DFT results

| formula | method | remark | result |
|---|---|---|---|
| Ir(cyclo[CCHCHCHCH])/Ir(100) | rev-vdW-DF2 | an adsorbate's ring lies on the surface, and has nearly left its metal | Bader net charge Q_ads -0.24 e; adsorption-induced work function change at a coverage of one adsorbate per 1.19 nm² -0.79 eV; highest harmonic vibrational frequency of the adsorbate 3079 cm-1 |
| cyclic CCH(O)CH2CH2CCHCHCH2 adsorbed on the Rh(100) surface | rev-vdW-DF2 | - | Bader net charge Q_ads -0.77 e; adsorption-induced work function change at a coverage of one adsorbate per 1.16 nm² -0.99 eV; highest harmonic vibrational frequency of the adsorbate 3022 cm-1 |